Computed values

crystal & case & theory & remark & enthalpy of mixing from the two-dimensional end members InSbTe3 and InSbSe3 of the same structure type [meV per atom] \\
\hline
InSbTe2Se & two-dimensional crystal & DFT-LDA & doubtful: it includes the strain energy of another functional's geometry & 21.76 \\